Pt3Ga2GeSi3 (space group Imm2), (101) surface by RPBE (remark: on the Si side of (101), nearest to Si) => E_a(H2(g) dissociative adsorption, RPBE) 1.00 eV, E_TS for H2 dissociation in RPBE 1.00 eV
(001)-oriented intermetallic Ti7Rh10Ga3 surface (space group Cm) by RPBE (remark: on the first side of (001), nearest to Ti) => E_a(H2(g) dissociative adsorption, RPBE) 0.15 eV
(0001)-oriented Li6Mg5Ni14Cu4Bi16 surface (space group R-3m) by RPBE (remark: on (0001), next to Ni) => E_a(H2(g) dissociative adsorption, RPBE) 0.36 eV, ΔE‡(H2* dissociation, RPBE) 0.42 eV, E_TS for H2 dissociation in RPBE 0.36 eV, dissociative chemisorption energy of H2 with fragments on neighbouring sites at the RPBE level 0.14 eV
(011)-oriented MnP-type NiGe surface by RPBE (remark: on (011), next to Ni) => E_a(H2(g) dissociative adsorption, RPBE) 0.57 eV, E_TS for H2 dissociation in RPBE 0.57 eV, dissociative chemisorption energy of H2 with fragments on neighbouring sites at the RPBE level 0.16 eV
Ti9Pt2C8 (space group R-3m), (0001) surface by RPBE (remark: on (0001), next to Pt) => E_a(H2(g) dissociative adsorption, RPBE) 0.67 eV, E_TS for H2 dissociation in RPBE 0.67 eV
(111)-oriented Cu3Au-type PdCu3 surface by RPBE (remark: on (111), next to Pd) => E_a(H2(g) dissociative adsorption, RPBE) 0.34 eV, E_TS for H2 dissociation in RPBE 0.34 eV
iron gold boride Fe8AuB8 (space group Pmmn), (001) facet by RPBE (remark: on (001), next to Au) => E_a(H2(g) dissociative adsorption, RPBE) 0.73 eV, E_TS for H2 dissociation in RPBE 0.73 eV, dissociative chemisorption energy of H2 with fragments on neighbouring sites at the RPBE level 0.22 eV
Pd3PtSb4 (space group P2/m), (110) surface by RPBE (remark: on (110), next to Pd and Pt) => E_a(H2(g) dissociative adsorption, RPBE) 0.73 eV, E_TS for H2 dissociation in RPBE 0.73 eV
Co3Ga4 (space group I-4m2), (001) surface by RPBE (remark: on the first side of (001), nearest to Ga) => E_a(H2(g) dissociative adsorption, RPBE) 0.36 eV
potassium bismuth oxide K6Bi2O (space group C2/m), (100) facet by RPBE (remark: on (100), nearest to K and O) => E_a(H2(g) dissociative adsorption, RPBE) 0.13 eV, E_TS for H2 dissociation in RPBE 0.13 eV
(011)-oriented Ba3O2Te surface (space group Immm) by RPBE (remark: on (011), next to Ba and O) => E_a(H2(g) dissociative adsorption, RPBE) 0.17 eV, E_TS for H2 dissociation in RPBE 0.17 eV, dissociative chemisorption energy of H2 with fragments on neighbouring sites at the RPBE level -0.46 eV
lithium tantalum nitride Li7Ta11N16 (space group P2/m), (001) facet by RPBE (remark: on (001), nearest to Li and N) => E_a(H2(g) dissociative adsorption, RPBE) 0.45 eV, E_TS for H2 dissociation in RPBE 0.45 eV, dissociative chemisorption energy of H2 with fragments on neighbouring sites at the RPBE level 0.34 eV